Computed values

With PW91, we obtain for Ga3AlP4 (space group Pmm2) (+1.12% shear strain between [100] and [010]) a theoretical minimum direct energy gap of 1.676 eV.

Calculations on Ga3Ge (space group C2/m, monoclinic) with LDA yield a lowest optical-branch frequency at the BZ center (negative for an imaginary mode) of 10.32 cm⁻¹.

Calculations on AsAl3N4 (space group P-43m) with LDA yield an atomic volume of 11.4 Å3/atom.

Measurements on Mg2SiO4 (forsterite, olivine, Pnma) find a band gap of 8.8 eV (approximate). Calculations on Mg2SiO4 (space group I4/mmm, tetragonal) with GW (G0W0@PBE) yield a theoretical minimum direct energy gap of 6.488 eV.